AgCa<sub>2</sub>FeO<sub>6</sub> [R-3, No. 148] by DFT (r2SCAN) => lowest zone-centre optic mode frequency (negative when imaginary) 42.01 1/cm
Cd<sub>2</sub>Se<sub>3</sub>Zn [Imm2, No. 44] by Stillinger-Weber (force field) => lowest zone-centre optic mode frequency (negative when imaginary) 88.26 1/cm